Calculated properties

MnPtO3 (Pnma) by r2SCAN+rVV10 => maximum on-site magnetic moment 3.99 Bohr magnetons, saturation magnetic polarisation J<sub>s</sub> 0.00 T, energy of the lowest non-ferromagnetic order relative to the ferromagnetic state -43 meV per magnetic atom
Be3 Nb1 Ni2 (Pmn2<sub>1</sub>) by r²SCAN => maximum on-site magnetic moment 0.28 Bohr magnetons, saturation magnetic polarisation J<sub>s</sub> 0.14 T, magnitude of the spin polarisation of the Fermi-level density of states 33 %, energy of the lowest non-ferromagnetic order relative to the ferromagnetic state 5.5 meV per magnetic atom